{"compound": "InGa2Se2S", "space_group": "Cm", "method": "r2SCAN+rVV10", "magnetic moment [μB per atom]": 0.00}
{"compound": "KBrO3", "space_group": "R3m", "method": "r2SCAN", "largest coupling of a longitudinal thickness vibration [%]": 39.8, "largest longitudinal piezoelectric strain coefficient [pC/N]": 44.7, "largest longitudinal piezoelectric stress coefficient [C/m²]": 0.87, "largest longitudinal piezoelectric voltage coefficient [mV m/N]": 535.3, "hydrostatic piezoelectric coefficient [pC/N]": 32.3, "largest piezoelectric shear coefficient [pC/N]": 36.9}